Computed values

Calculations on Ca$_2$Pd$_2$Bi (Immm) with r2SCAN meta-GGA yield a lowest antisite pair formation energy of 0.84 eV.
With the study of a defect (r2SCAN, against HSE06's band edges, with one trapped carrier's self-interaction removed), we obtain for Zn-site Li (Li$_\text{Zn}$) in MgZn$_3$Se$_4$ (P$\bar{4}$3m) a formation energy of the dopant with the Fermi level at midgap of 0.07 eV.
Calculations on Sr$_2$Sc$_2$O$_5$ (Pbam) with r2SCAN meta-GGA yield an electron density-of-states effective mass of 0.98 m_0, a hole DOS mass of 6.55 m_0, a smallest vertical gap to the next band up among states near the conduction band edge of 0.45 eV, an electron effective mass in the lightest direction of 0.78 m_0, an electron effective mass in the heaviest direction of 1.17 m_0 and an absolute CBM offset between spin channels of 0.00 eV.
With a fit to the RPA's screening (on r2SCAN's bands), we obtain for YSb$_3$Se$_6$ (P2$_1$/m) an inverse screening length μ of 1.19 Å⁻¹.
With r2SCAN meta-GGA, we obtain for Ba2Cu4ThO8 (Cmmm) a magnetic moment per atom of 0.00 μB per atom.
With the study of adsorption in HSE06+D4 (starting from r2SCAN's structures), we obtain for a (101)-oriented surface of Zr$_2$Ir$_3$Si$_5$ (Ibam) a ΔE$_{ads}$(CO) at the HSE06-D4 level of -1.85 eV.
With r2SCAN meta-GGA, we obtain for Ag$_2$Ga (P$\bar{6}$2m) a mass density of 9.41 g cm⁻³, an energy above the convex hull of competing phases of 0 meV/atom, an atomization energy per atom of 2.87 eV atom⁻¹ and a D(E$_F$) of 0.31 per eV per atom.
With r2SCAN meta-GGA, we obtain for Ge7Si (P-43m) a magnetic moment per atom of 0.00 μB per atom.
Calculations on YMg$_2$Ga$_4$ (Immm) with r2SCAN meta-GGA yield a shear modulus G of 43 GPa and a modulus of elasticity of 106 GPa.
Calculations on the (30-32) surface of ZrCoGa (P-62m) with r2SCAN meta-GGA yield a work function Φ of 4.05 eV.
With HSEsol, we obtain for Zn$_{16}$Si$_{17}$Sb$_{31}$ (C2) (NM calculation) a mass density of 5.17 g cm⁻³.
Calculations on In$_5$Bi (R32) with r2SCAN meta-GGA yield a mass density of 7.80 g cm⁻³, an atomization energy per atom of 2.34 eV atom⁻¹ and a D(E$_F$) of 0.47 per eV per atom.
Calculations on a (310)-oriented surface of V$_4$Al$_5$ (C2/m) with r2SCAN meta-GGA yield a surface energy of 1.75 J/m².
Calculations on a (001)-oriented surface of In$_{15}$AlSb$_{16}$ (Cm) with r2SCAN+rVV10 yield a surface energy of 0.49 J/m².
Calculations on LaEuN$_2$ (R$\bar{3}$m) with r2SCAN+rVV10 yield a magnetic moment per atom of 1.50 μB per atom.
Calculations on Cd2Ge2SbAs3 (C2) with HSE06 hybrid DFT yield a theoretical min. direct gap of 0.35 eV and a theoretical fundamental gap including spin–orbit effects of 0.25 eV.
Calculations on YCu$_4$Al$_8$ (I4/mmm) with r2SCAN meta-GGA yield a cell volume per atom of 15.0 Å³/atom.
Calculations on Mg4Hg11MoSe16 (Fmm2) with r2SCAN+rVV10 yield a magnetic moment per atom of 0.00 μB per atom.
With r2SCAN meta-GGA, we obtain for a (010)-oriented surface of MgPt$_4$Cu (Cmmm) a r2SCAN molecular adsorption energy of CH$_4$ of -0.09 eV.
Calculations on a (112)-oriented surface of CaAg$_5$In (Pnma) with r2SCAN meta-GGA yield a work function Φ of 3.77 eV.
With r2SCAN meta-GGA, we obtain for OsB (P-6m2) a mass density of 16.18 g cm⁻³, an energy above the convex hull of competing phases of -16 meV/atom, an atomization energy per atom of 7.36 eV atom⁻¹ and a D(E$_F$) of 0.24 per eV per atom.
With r2SCANh, we obtain for SrHg$_{16}$Cd$_{15}$O$_{32}$ (C2/m) an E$_{form}$ of -0.89 eV atom⁻¹.
Calculations on ZrGeSi (Cmcm) with r2SCAN meta-GGA yield a specific surface energy of the easiest face in its most favourable termination of 1.10 J/m² and an electron work function for the energetically most favorable surface orientation and termination of 4.73 eV.
With r2SCAN meta-GGA, we obtain for a dilute V solute in Ta4CN (C2/m) a solution enthalpy ΔH$_{sol}$ of vanadium of -0.19 eV, an enthalpy of dissolution per V atom at saturation of 0.30 eV and a volume change per V solute atom of -3.2 Å³.